Calculations on the gas-phase reaction AuMe3(OH2) → AuMe3 + H2O with a collision-limit estimate on ωB97M(2)//PBE0-D3(BJ) (remark: not checked against measurements) yield an upper-bound log10 k(p→∞) at 200 °C, with k in s⁻¹ of 9.8, an upper-bound log10 k(p→∞) at 300 °C, with k in s⁻¹ of 11.0 and an upper-bound log10 k(p→∞) at 400 °C, with k in s⁻¹ of 11.8.
With a collision-limit estimate on ωB97M(2)//PBE0-D3(BJ), we obtain for the gas-phase reaction WCl4 → WCl3 + Cl (remark: not checked against measurements) an upper-bound log10 k(p→∞) at 200 °C, with k in s⁻¹ of -23.6, an upper-bound log10 k(p→∞) at 300 °C, with k in s⁻¹ of -16.5 and an upper-bound log10 k(p→∞) at 400 °C, with k in s⁻¹ of -11.5.
Calculations on the gas-phase reaction CrO2(NMe2)2 → CrO2(NMe2) + NMe2 with a collision-limit estimate on ωB97M(2)//PBE0-D3(BJ) (remark: not checked against measurements; far from the other functionals) yield an upper-bound log10 k(p→∞) at 200 °C, with k in s⁻¹ of -11.5, an upper-bound log10 k(p→∞) at 300 °C, with k in s⁻¹ of -6.0 and an upper-bound log10 k(p→∞) at 400 °C, with k in s⁻¹ of -2.1.
With a collision-limit estimate on r2SCAN-D4//PBE0-D3(BJ), we obtain for the gas-phase reaction Hf(NMe2)3(OtBu) → Hf(NMe2)2(OtBu) + NMe2 (remark: not checked against measurements) an upper-bound log10 k(p→∞) at 200 °C, with k in s⁻¹ of -20.1, an upper-bound log10 k(p→∞) at 300 °C, with k in s⁻¹ of -13.1 and an upper-bound log10 k(p→∞) at 400 °C, with k in s⁻¹ of -8.2.
Calculations on the gas-phase reaction Sn(NEtMe)4 → Sn(NEtMe)3 + NEtMe with a collision-limit estimate on ωB97M(2)//PBE0-D3(BJ) (remark: not checked against measurements) yield an upper-bound log10 k(p→∞) at 200 °C, with k in s⁻¹ of -6.6, an upper-bound log10 k(p→∞) at 300 °C, with k in s⁻¹ of -1.9 and an upper-bound log10 k(p→∞) at 400 °C, with k in s⁻¹ of 1.5.
With a collision-limit estimate on PBE0-D3(BJ), we obtain for the gas-phase reaction CoCp(CO)(NMe3) → CoCp(NMe3) + CO (remark: not checked against measurements; a ground state's spin is unsure) an upper-bound log10 k(p→∞) at 200 °C, with k in s⁻¹ of 3.4, an upper-bound log10 k(p→∞) at 300 °C, with k in s⁻¹ of 5.9 and an upper-bound log10 k(p→∞) at 400 °C, with k in s⁻¹ of 7.6.
Calculations on the gas-phase reaction W(OH)6 → W(OH)5 + OH with a collision-limit estimate on PBE0-D3(BJ) (remark: not checked against measurements) yield an upper-bound log10 k(p→∞) at 200 °C, with k in s⁻¹ of -15.7, an upper-bound log10 k(p→∞) at 300 °C, with k in s⁻¹ of -9.8 and an upper-bound log10 k(p→∞) at 400 °C, with k in s⁻¹ of -5.6.
Calculations on the gas-phase reaction Ba(NEtMe)2 → Ba(NEtMe) + NEtMe with a collision-limit estimate on r2SCAN-D4//PBE0-D3(BJ) (remark: not checked against measurements) yield an upper-bound log10 k(p→∞) at 200 °C, with k in s⁻¹ of -7.6, an upper-bound log10 k(p→∞) at 300 °C, with k in s⁻¹ of -2.9 and an upper-bound log10 k(p→∞) at 400 °C, with k in s⁻¹ of 0.5.
With a collision-limit estimate on PBE0-D3(BJ), we obtain for the gas-phase reaction WO2F2 → WOF2 + O (remark: not checked against measurements) an upper-bound log10 k(p→∞) at 200 °C, with k in s⁻¹ of -57.0, an upper-bound log10 k(p→∞) at 300 °C, with k in s⁻¹ of -44.0 and an upper-bound log10 k(p→∞) at 400 °C, with k in s⁻¹ of -34.8.
Calculations on the gas-phase reaction NbF5(NH3) → NbF5 + NH3 with a collision-limit estimate on ωB97M-V//PBE0-D3(BJ) (remark: not checked against measurements) yield an upper-bound log10 k(p→∞) at 200 °C, with k in s⁻¹ of 4.7, an upper-bound log10 k(p→∞) at 300 °C, with k in s⁻¹ of 6.9 and an upper-bound log10 k(p→∞) at 400 °C, with k in s⁻¹ of 8.5.
Calculations on the gas-phase reaction SnMe3Br → SnMe3 + Br with a collision-limit estimate on PBE0-D3(BJ) (remark: not checked against measurements) yield an upper-bound log10 k(p→∞) at 200 °C, with k in s⁻¹ of -22.8, an upper-bound log10 k(p→∞) at 300 °C, with k in s⁻¹ of -15.9 and an upper-bound log10 k(p→∞) at 400 °C, with k in s⁻¹ of -11.1.
Calculations on the gas-phase reaction Ir(iPr-amd)(C2H4)2 → Ir(C2H4)2 + iPr-amd (iPr-amd: N,N'-diisopropylacetamidinato) with a collision-limit estimate on r2SCAN-D4//PBE0-D3(BJ) (remark: not checked against measurements) yield an upper-bound log10 k(p→∞) at 200 °C, with k in s⁻¹ of -13.8, an upper-bound log10 k(p→∞) at 300 °C, with k in s⁻¹ of -7.7 and an upper-bound log10 k(p→∞) at 400 °C, with k in s⁻¹ of -3.4.